First-principles data

SiC (P-6m2); PBE+D3 (remark: doubtful: it includes the strain energy of another functional's geometry); energy relative to the Cm structure: 420.6 meV/atom
hexagonal Ge2Bi2Te5 (P-3m1), -0.5% equibiaxial strain in (0001); rev-vdW-DF2; volume: 31.1 Å³ per atom
hexagonal Na3Sb, +0.75% equibiaxial strain in (0001); WC; calculated band gap: 0.43 eV [experiment: unstrained Na3Sb (α, P63/mmc): band gap 1.1 eV]
Ta2O5 (Pmmn), +1.5% uniaxial deformation along [001]; PBEsol (remark: doubtful); hole mass (harmonic mean over directions): 2.286 m_e
wurtzite InN (P63mc), -1.2% biaxial strain in the (11-20) plane; PBEsol; lowest optical phonon at the zone centre (negative if imaginary): 82.10 cm⁻¹
Sc2O3 (R-3c), pressurized to 2 GPa; r²SCAN; mean electron effective mass: 1.67 electron masses
ScInN2 (Cm), -1.2% uniaxial deformation along [100]; PBEsol (remark: doubtful); hole mass (harmonic mean over directions): 0.847 m_e
Ag2BiO3 (Pc), [100]–[010] shear strain: +3.38%; PBEsol (remark: doubtful: it relaxed to a cell whose proportions differ from the given one's by over 8%); mean electron effective mass: 1.65 electron masses